rev-vdW-DF2 run on CCHO/Ir(111) adsorption system finished: net Bader charge on the adsorbate = -0.39 e, work function change on adsorption (one adsorbate per 1.03 nm²) = 0.28 eV, highest harmonic wavenumber of the adsorbate = 2817 cm-1
r2SCAN with semicore states run on amorphous In-Ga-Zn oxide (In:Ga:Zn = 1:3:2), O atom (bonded to 1 In, 1 Ga and 1 Zn at 1.81 to 2.08 Å), defect-free, quenched sample 7 (remark: such values missed their lab check; a learned potential made the glass) finished: quadrupole coupling C_Q of ¹⁷O = 4.29 MHz
rev-vdW-DF2 run on WOCl₄ adsorbed on a bare TiN(100) slab, coverage 0.86 per nm², intact finished: shortest bond from adsorbate O to surface Ti = 2.04 Å
RPBE + transition-state theory with r2SCAN vibrations run on the Ru adatom on Al-terminated CsCl-type RuAl(100), ideal cut, lowest-energy termination (remark: the same calculation in r2SCAN missed its lab check on pure metals' adatoms; uses lower magnetic states in which it wasn't relaxed) finished: log10 of the defect's own diffusion coefficient in cm²/s at 300 °C = -15.3, log10 of the surface mass-transport diffusivity δD in cm³/s at 100 °C (stoichiometric crystal) = -47.2, log10 of the surface mass-transport diffusivity δD in cm³/s at 300 °C (stoichiometric crystal) = -34.1, log10 of the surface mass-transport diffusivity δD in cm³/s at 400 °C (stoichiometric crystal) = -30.5
r²SCAN run on B2 NiAl in Pm-3m, Y on Ni's site (remark: not checked against measurements) finished: isotropic principal value of the elastic dipole (positive if it expands the crystal) = 23.8 eV
PBEsol (partly with r2SCAN force constants) + T-matrix and Boltzmann transport run on GaN (gallium nitride), Cd at the Ga position (Cd_Ga), charge -1, no free-carrier scattering, 1e20 defects/cm³, averaged over directions (remark: the same calculation in r2SCAN missed its lab check on dopants that give free carriers; the defect's scattering is probably a little low) finished: lattice thermal conductivity at 300 K (free paths limited by boundaries to 20 nm) = 16.4 W/(m K), lattice thermal conductivity at 300 K (free paths limited by boundaries to 100 nm) = 36.2 W/(m K), lattice thermal conductivity at 300 K (free paths limited by boundaries to 1000 nm) = 67.1 W/(m K)
LAK on r2SCAN geometries run on amorphous InGaZnO4 of low density (4.75 g/cm³), O atom (neighbours Ga at 1.91 Å (which has 3 O), Zn at 1.95 Å (3 O), Zn at 1.97 Å (4 O), In at 2.35 Å (5 O); 2.85 Å from the defect) at an O vacancy (charge +1; the missing O was bonded to 1 In, 2 Ga and 1 Zn; nearest metals Ga at 1.9 Å, Ga at 2.1 Å, In at 2.3 Å, Zn at 2.5 Å and Ga at 2.9 Å) (remark: a learned potential made the glass; this form is never the stable one in HSE06) finished: net s spin on the atom (in its PAW sphere) = 0.010 electrons, net p spin on the atom (in its PAW sphere) = 0.039 electrons
r2SCAN+rVV10 run on AbA-BcB-stacked bilayer of Janus WSSe (S-W-Se, bottom to top) on WSe₂, sites lettered from the bottom, anions in capitals, strained to a common lattice (remark: not checked against measurements) finished: valence band maximum relative to the vacuum above (at Γ) = -4.697 eV, share of the valence band maximum on layer 1 from the bottom = 55 %, share of the valence band maximum on layer 2 from the bottom = 46 %, conduction band minimum relative to the vacuum above (at K) = -3.648 eV, share of the conduction band minimum on layer 1 from the bottom = 0.00 %, share of the conduction band minimum on layer 2 from the bottom = 100 %